Compound & Space group & Functional & Remark & Energy of mixing from GeSiN2O and TiSiN2O in the Cm structure [meV/atom] \\
\hline
triclinic TiGeSi$_{2}$N$_{4}$O$_{2}$ & P1 & DFT-HSE06 & doubtful: it includes the strain energy of another functional's geometry & 22.64 \\